First-principles data

At the r2SCAN+rVV10 level, triclinic C5H6F6O2 in P1 shows a carbon 2p occupation number per atom of 2.2, a centroid of the occupied C 2p PDOS (E_VBM = 0) of -5.78 eV, a hydrogen 1s occupation number per atom of 0.6, a centroid of the occupied H 1s PDOS (E_VBM = 0) of -5.25 eV, an oxygen 2p occupation number per atom of 4.8 and a centroid of the occupied O 2p PDOS (E_VBM = 0) of -3.13 eV.
According to r2SCAN+rVV10, C15H15NO4S in P-1 has a nitrogen 2p occupation number per atom of 3.8, a centroid of the occupied N 2p PDOS (E_VBM = 0) of -5.90 eV, a sulfur 3p occupation number per atom of 1.4 and a centroid of the occupied S 3p PDOS (E_VBM = 0) of -7.65 eV.
According to r2SCAN, hexagonal AlCa2Ir3 in P6_3/mmc has an iridium 5d occupation number per atom of 8.3, an occupied Ir 5d band centre relative to EF of -2.51 eV, an aluminum 3p occupation number per atom of 2.2 and an occupied Al 3p band centre relative to EF of -3.59 eV.
At the r2SCAN level, monoclinic La2RhSn3 in Cm shows a tin 5s occupation number per atom of 1.4, an occupied Sn 5s band centre relative to EF of -7.38 eV, a tin 5p occupation number per atom of 2.6 and an occupied Sn 5p band centre relative to EF of -2.49 eV.